We ran MACE-MPA-0 (machine-learned potential) on trigonal BaErP₂O₈ (No. 164) and found that its bulk modulus K is 62 GPa.